Simulation summary

We ran r²SCAN on the (11-20) face of AsGaInN [R3m] (7.4 Å thick layer) and found that its CBM depth below vacuum is 4.49 eV.

When Cu substituting for Zn (site 2 of 2) in Ti12AgZn3 [P4/mmm] (1 in 6) is calculated with r²SCAN, the energy of substitution is 0.61 eV.

When MoWZr10 [P-1] is calculated with PBEsol, the polycrystalline longitudinal sound velocity is 4.449 km s⁻¹, the transverse elastic wave velocity in the polycrystal is 2.231 km s⁻¹ and the Debye temperature derived from elastic moduli is 270.6 K.

When Y2PbTe4 [C2/m] is calculated with LDA, the directionally averaged hole effective mass (harmonic mean) is 0.470 m₀.

We ran r²SCAN on neutral antisite In on the Te sublattice (site 2 of 3) in Ba2InTe4 [P21/m] (supercell of 28 atoms) (remark: doubtful) and found that its density of states within about 0.4 eV of the Fermi energy is 0.172 states/eV per atom.

We ran PET-OMat-S (machine-learned potential) on Cd3Se3TeZn [Cm] (remark: without LO-TO splitting) and found that its highest-frequency Γ mode without LO–TO splitting is 182 1/cm.

We ran BEEF-vdW on a Ga-for-Sn substitution (site 2 of 4) in Ge5Si3Sn4 [Cm] (Ga doping level: 25%) and found that its density of states within about 0.4 eV of the Fermi energy is 0.202 states/eV per atom.

When GaHf2Ni4Zn [P-3m1] is calculated with vdW-DF3-opt2, the density of states within about 0.2 eV of the Fermi energy is 0.638 states/eV per atom.

When the (110) face of half-Heusler AsCdNa (4.6 Å thick layer) is calculated with r²SCAN, the surface energy σ is 0.35 J m-2.

When Ti substituting for Co in B2 CoAl [Pm-3m] (1 in 16) is calculated with r²SCAN (remark: doubtful), the density of states within about 0.4 eV of the Fermi energy is 0.392 states/eV per atom, the near-E_F spin polarization is 43.60 %, the total spin moment m_s of the cell is 4.571 μ_B and the largest single-site spin moment (m_max) is 0.821 μ_B.

We ran PBEsol on MnP4Ru [P2/m] and found that its volume per atom is 13.6 Å³/atom.

When a Sb-for-P substitution (site 3 of 3) in Al7As4P3 [Cm] (Sb doping level: 11.1%) is calculated with HSE06, the a-axis lattice constant is 13.18 angstrom, the cell parameter along the b axis is 3.973 angstrom, the lattice parameter c is 11.92 angstrom, the average nearest-neighbor distance at the 4-coordinate dopant site is 2.599 angstrom and the volumetric strain based on volume per atom is 1.754 %.

We ran r²SCAN on the (11-20) face of AgAuPd2Sn4 [P-3m1] (10.4 Å thick layer) and found that its work function φ is 4.44 eV.

When a neutral Au vacancy in AuMg4PdPt2 [R-3m] (supercell of 32 atoms) is calculated with r²SCAN, the density of states within about 0.4 eV of the Fermi energy is 0.318 states/eV per atom.

When a Hg-for-Cd substitution (site 3 of 4) in Cd4MgS8Zn3 [Pm] (1 out of 8) is calculated with LDA (remark: doubtful: it includes the strain energy of another functional's geometry), the energy of substitution is 0.82 eV.

When LaNa2S4Sb [P2/m] is calculated with HSEsol, the volume per atom is 23.6 Å³/atom.

We ran optB88-vdW on neutral antisite Nb on the Al sublattice in Al4Nb2Y [I4/mmm] (supercell of 28 atoms) (remark: doubtful: the average over energy may be far from the value at the Fermi level itself, and can even change the other way) and found that its density of states within about 0.4 eV of the Fermi energy is 0.627 states/eV per atom.

When Rh2ScTe2Y [P-4m2] is calculated with HSE06, the ΔE_mix vs. F-43m ScRhTe and F-43m YRhTe is 9.9 meV atom⁻¹.

We ran r²SCAN on the (100) surface of Ti4VBi2 [I4/mcm] (10.4 Å film) and found that its density of states within about 0.2 eV of the Fermi energy is 0.929 states/eV per atom.

We ran r²SCAN on LaHfP2 [R-3m] and found that its density of states within about 0.4 eV of the Fermi energy is 0.341 states/eV per atom.

We ran r²SCAN on neutral interstitial H in AsCa2Cu2Sb [P-6m2] (supercell of 24 atoms) and found that its maximum change in position of a host atom is 0.276 angstrom.

We ran r2SCAN+rVV10 on Hf2CrN3 [Immm] and found that its net magnetic moment μ is 0.43 μ_B/atom.

We ran BLYP on the (010) surface of AuAsTe4 [C2/m] (4.2 Å film) (remark: doubtful: it includes the strain energy of another functional's geometry) and found that its surface energy σ is 0.13 J m-2.

When Mg2AuGaSe4 [I-42m] is calculated with r²SCAN, the CBM effective mass is 0.14 m₀.